Calculated properties

A kink in the B step (close-packed, with a triangular microfacet) on the (111) surface of copper (space group Fm-3m) (non-reconstructed (9 11 5) vicinal model, 6.3 Å between kinks, 7.3 Å terraces) was studied in PBEsol, where its decrease in kink formation energy upon structural relaxation equals 23 meV and its number of extra broken bonds per kink relative to the straight step (3.03 Å cutoff) equals 1.